DFT results

LiTa3O8 [C2/c], interstitial Li by r²SCAN with HSE06 band edges (remark: further charges may be stable) => emission bandwidth at room temperature for hole capture by a center of charge 0 0.58 eV
CaO2 (calcium peroxide) [C2/c], F_O by r²SCAN with HSE06 band edges => emission linewidth at room temperature for electron capture by the 0 charge state 0.67 eV
Y3CuGeS7 [P63], Mg_Y by r²SCAN with HSE06 band edges (remark: further charges may be stable) => emission linewidth at room temperature for electron capture by the 0 charge state 0.33 eV
Hf2N2S [Immm], V_N by r²SCAN with HSE06 band edges => emission linewidth at room temperature for electron capture by the +2 charge state 0.44 eV
Y3ONS2 [C2/m], C on O's site by r²SCAN with HSE06 band edges (remark: further charges may be stable) => emission bandwidth at room temperature for hole capture by a center of charge -1 0.44 eV
Ba3Hf2O7 [I4/mmm], O vacancy, site 2b at 0 0 0.5 by r²SCAN with HSE06 band edges (remark: further charges may be stable) => emission bandwidth at room temperature for hole capture by a center of charge +1 0.57 eV
SrPTe3 [P21/c], S on P's site by r²SCAN+rVV10 with HSE06 band edges => emission linewidth at room temperature for electron capture by the 0 charge state 0.37 eV
CaGa2Se4 (calcium selenogallate) [Fddd], Se_i by r²SCAN with HSE06 band edges => emission linewidth at room temperature for electron capture by the -1 charge state 0.41 eV
TiO2(B) [C2/m], Ni on Ti's site, site 4i at 0.1 0 0.21 by r²SCAN with HSE06 band edges => emission linewidth at room temperature for electron capture by the -1 charge state 0.65 eV
CaMg3SiN4 [I41/a], Si_Mg, site (0.03, 0.09, 0.56), multiplicity 16, Wyckoff letter f by r²SCAN with HSE06 band edges (remark: further charges may be stable) => emission bandwidth at room temperature for hole capture by a center of charge +1 0.62 eV
3R-tungsten disulfide [R3m], V_S, 3a site at (0, 0, 0.42) by r²SCAN+rVV10 with HSE06 band edges => emission bandwidth at room temperature for hole capture by a center of charge -1 0.17 eV
tetragonal scheelite bismuth vanadate, Pb_Bi by r²SCAN with HSE06 band edges => emission linewidth at room temperature for electron capture by the 0 charge state 0.49 eV
10H-silicon carbide [P3m1], B_C, 1a site at (0, 0, 0.48) by r²SCAN with HSE06 band edges => emission linewidth at room temperature for electron capture by the 0 charge state 0.44 eV
reidite (ZrSiO4) [I41/a], P on Si's site by r²SCAN with HSE06 band edges (remark: further charges may be stable) => emission bandwidth at room temperature for hole capture by a center of charge 0 0.65 eV
karrooite (magnesium dititanate), F_O, 4c (0, 0.78, 0.25) by r²SCAN with HSE06 band edges (remark: further charges may be stable) => emission bandwidth at room temperature for hole capture by a center of charge 0 0.48 eV
ecandrewsite (zinc metatitanate), Zn_i by HSE (remark: further charges may be stable) => emission bandwidth at room temperature for hole capture by a center of charge +1 0.64 eV
Sc(TeO3)F [Pnna], O on F's site by r²SCAN with HSE06 band edges (remark: further charges may be stable) => emission linewidth at room temperature for electron capture by the 0 charge state 0.72 eV
monoclinic ZrO2 [P21/c], interstitial Ti by HSE => emission linewidth at room temperature for electron capture by the +4 charge state 0.74 eV
defect chalcopyrite CdAl2Te4, Cd_Al, 2c (0, 0.5, 0.25) by r²SCAN+rVV10 with HSE06 band edges (remark: further charges may be stable) => emission linewidth at room temperature for electron capture by the 0 charge state 0.28 eV
In2TiO5 (indium titanate) [Pnma], Al_Ti by r²SCAN with HSE06 band edges (remark: further charges may be stable) => emission linewidth at room temperature for electron capture by the 0 charge state 0.65 eV
Hf3ZrS8 [R-3m], Zr vacancy by r²SCAN+rVV10 with HSE06 band edges => emission linewidth at room temperature for electron capture by the -1 charge state 0.34 eV
Sr2TiO(PO4)2 [Cc], Ti_i by r²SCAN with HSE06 band edges (remark: further charges may be stable) => emission bandwidth at room temperature for hole capture by a center of charge +3 0.71 eV
orthorhombic MgGeN2 [Pna21], Mg vacancy by r²SCAN with HSE06 band edges => emission linewidth at room temperature for electron capture by the -1 charge state 0.52 eV
SiSe2 (silicon diselenide) [I4/mcm], V_Se by r²SCAN+rVV10 with HSE06 band edges => emission bandwidth at room temperature for hole capture by a center of charge -1 0.37 eV